Calculated properties

ReSi₂O₆ (space group P-31m) | HSE | calculated band gap: 2.8 eV
BaCdPF (space group P4/nmm) | r²SCAN | density: 5.53 g/cm³ | energy above competing phases: -8 meV/atom | cohesive energy: 3.89 eV/atom
MgTeO₃ (space group R-3) | r2SCAN+rVV10 | energy of formation: -1.9 eV per atom
CaPt₃O₆ (space group Cmmm) | r²SCAN | calculated band gap: 0.3 eV